{"formula": "α-quartz SiO2(0001) with 9.7 geminal OH groups per nm²", "case": "etch step (*O)2SiF(OH) + HF(g) → (*O)SiF2(OH) + *OH (HF breaking the Si-O back bond), surface unit cell of 1.44 nm²", "xc": "rev-vdW-DF2//r²SCAN+rVV10", "remark": "not checked against measurements", "E_ads before reaction (negative = bound) [eV]": -0.52, "reaction energy from the separated reactants to the product [eV]": 0.01, "reaction energy relative to the separated reactants, at the most favorable site found [eV]": -0.25}
{"formula": "H/Si(001)-(2×1), H-covered everywhere but the reaction site", "case": "reaction PH3(g) → PH2* + H* (dissociative adsorption) at the two atoms of one dimer (bare Si and bare Si), surface cell area 2.36 nm²", "xc": "HSE06-D3(BJ)//r²SCAN+rVV10 with a ωB97M-V cluster correction", "remark": "not checked against measurements", "E_ads before reaction (negative = bound) [eV]": -1.10, "reaction energy relative to the separated reactants [eV]": -2.54}